bare (110) face of tungsten, reaction Si(OH)(OtBu)3 → Si(OtBu)3* + OH* (Si(OH)(OtBu)3 = tris(tert-butoxy)(hydroxy)silane) at a full inhibitor layer of (dimethylamino)trimethylsilane (bound by SiMe3(NMe2) → SiC5H14N* + ½ H2; 2.0 per nm²), less one molecule per cell,, 1.48 nm² supercell, gas pressure 10 Pa | transition-state theory on rev-vdW-DF2//r2SCAN+rVV10 (remark: not checked against measurements; with estimated vibrations) | Ea(from adsorbed state, 250 °C) in the Arrhenius rate law: 1.32 eV | common logarithm of the forward reaction rate coefficient (per second, from the adsorbed state) at 250 °C: -1.2 | log kb (base 10, backward reaction, s⁻¹) at 250 °C: 2.3 | log10 of forward reaction events per site per second at 250 °C, disregarding the reverse reaction: -5.8
amorphous SiO2 with 4.1×10¹⁴ OH/cm², reaction [C8H17O3P]H* + MoCl5 → [C8H17O3P]MoCl4* + HCl at a full inhibitor layer of octylphosphonic acid (bound by OctPO3H2 + OH* → PC8H18O3* + H2O; 4.1 per nm²), less one molecule per cell,, 1.45 nm² supercell, gas pressure 10 Pa | transition-state theory on HSE06-D3(BJ)//r2SCAN+rVV10 (remark: not checked against measurements; a chelated product may be lower; from a constrained structure, not a true saddle; one patch of a glass that a learned potential made; the products lie above the transition state; the reference layer relaxed to a lower form; the slab has a lower form; with estimated vibrations) | log10(r_net / s⁻¹) per site at 250 °C, competing reactions neglected: -5.8 | log10(r_net / s⁻¹) per site at 400 °C, competing reactions neglected: -4.7 | log10(r_net / s⁻¹) per site at 550 °C, competing reactions neglected: -4.0
bare (0001) face of ruthenium, reaction C4H11OSi* → CH2* + C3H9OSi* at a full inhibitor layer of methoxytrimethylsilane (bound by SiMe3(OMe) → SiC4H11O* + ½ H2; 2.5 per nm²), A = 1.57 nm² per cell | transition-state theory on optB88-vdW//r2SCAN+rVV10 (remark: r2SCAN+rVV10 missed its lab check on layers' densities and losses; an unconfirmed saddle; faster ways of decomposing weren't searched; some of the layer's molecules broke further as it was packed; the product can fall back, so it assumes a further step that takes 1 s; the products may lie far above their lowest places; with estimated vibrations) | log10(r_net / s⁻¹) per site at 150 °C, competing reactions neglected: 5.4 | log10(r_net / s⁻¹) per site at 250 °C, competing reactions neglected: 4.4 | log10(r_net / s⁻¹) per site at 350 °C, competing reactions neglected: 3.7 | log10(r_net / s⁻¹) per site at 450 °C, competing reactions neglected: 3.1
hydroxylated monoclinic HfO2(-111) surface with 2.3 terminal and 2.3 bridging OH groups per nm², butanethiol adsorbed, A = 1.31 nm² per cell | r2SCAN+rVV10 | nearest-neighbor distance from the molecule's S to surface Hf: 2.85 Å | nearest-neighbor distance from the molecule's H to surface O: 1.86 Å | net Bader charge on the adsorbed molecule: 0.04 e
clean TiN(100), reaction [C4H7O2]* + Ru(tmm)(CO)3 → [C4H7O2]Ru(tmm)(CO)2* + CO (Ru(tmm)(CO)3 = tricarbonyl(trimethylenemethane)ruthenium) at a full inhibitor layer of butanoic acid (bound by nPrCOOH → C4H7O2* + ½ H2; 5.6 per nm²), A = 1.78 nm² per cell | optB88-vdW//r2SCAN+rVV10 (remark: not checked against measurements; from a constrained structure, not a true saddle; its electronic state is in doubt) | barrier height measured from the adsorbed state: 7.53 eV
bare Cu(111), reaction C2F3O2* + H2 → CF3COOH + H* at a full inhibitor layer of CF3COOH (bound by CF3COOH → C2O2F3* + ½ H2; 6.1 per nm²), 1.48 nm² cell, gas at 10 Pa | transition-state theory on r2SCAN+rVV10 (remark: this method missed its lab check on layers' densities and losses) | Ea(from adsorbed state, 250 °C) in the Arrhenius rate law: 0.66 eV | log₁₀ of the Arrhenius prefactor for the surface reaction starting from the adsorbed state, in s⁻¹, at 250 °C: 12.9 | common logarithm of the forward reaction rate coefficient (per second, from the adsorbed state) at 250 °C: 6.6 | log kb (base 10, backward reaction, s⁻¹) at 250 °C: 6.6 | EA (Arrhenius) for volatile product desorption at 250 °C: 0.80 eV | log10 of the pre-exponential of the product desorption step in s⁻¹ at 250 °C: 18.9